Simulation summary

CH$_3$O on the Ru(10$\bar{1}$5) surface at a 2,3-dimethyl-1,3-butadiene precoverage of 1.2 molecules nm⁻², 1.69 nm² cell, dmbd: 2,3-dimethylbutadiene by r²SCAN+rVV10//rev-vdW-DF2 (remark: the same calculation in rev-vdW-DF2 missed its lab check on clean surfaces; the clean surface's cell may differ in width) → adsorption energy relative to that on the clean surface (positive = destabilized) -0.03 eV
HCOOH adsorbed on the (111) face of iridium with an existing adlayer of 1.2 EtCp/nm², 1.61 nm² cell by RPBE//rev-vdW-DF2 (remark: the same calculation in rev-vdW-DF2 missed its lab check on clean surfaces; the clean surface's cell may differ in width) → adsorption energy relative to that on the clean surface (positive = destabilized) 0.24 eV